DFT results

Formula & Space group & Theory & Volume [Å^3/atom] \\
\hline
Ni(NH3)2I2 (diamminenickel(II) iodide) & Imm2, no. 44 & HSE06+D3 & 15.5 \\